{"formula": "tetragonal AgNaClI", "sg": "P4/mmm", "xc": "GGA-PBEsol", "remark": "doubtful: the gap is so narrow that the bands may be crossed or inverted", "computed band gap [eV]": 0.10}
{"formula": "trigonal AlBN2", "sg": "P3m1", "case": "applied [1-100]–[11-20] shear of +2.25%", "xc": "PET-MAD-S 1.6 (machine-learned potential)", "lowest zone-center optical phonon frequency (negative if imaginary) [cm^-1]": 316.6}